Simulation summary

free-standing α-Al2O3(01-12) thin film (corundum, R-3c, 8 cation layers), indexed on a 4.8 × 4.8 × 13.0 Å cell, 2×2 cell, bare, doped with 1 Y for Al per 97 Å² cell, dopants in the second cation layer | r²SCAN+rVV10 (remark: not checked against measurements) | mean effective coordination number of Y 5.6 | mean bond length of Y 2.183 Å | mean Bader charge of Y 2.17 e | mean change in the bond vectors far from the dopants 0.01 Å
free-standing Hf0.5Zr0.5O2 slab (parent phase: polar orthorhombic Pca21, orientation: (100), cation layers: 6), polar axis c, Hf and Zr in alternate planes, 1×2 cell, bare, doped with 2 Y for Hf and 1 O vacancy per 51 Å² cell, dopants in the outermost cation layer at the face with the lower vacuum level before doping | r²SCAN+rVV10 (remark: not checked against measurements; the doped film is only metastable) | mean effective coordination number of Y 4.6 | mean bond length of Y 2.204 Å | mean Bader charge of Y 2.21 e | shortest distance from Y to Y 3.79 Å | shortest distance from Y to O vacancy 2.42 Å | mean change in the bond vectors far from the dopants 0.02 Å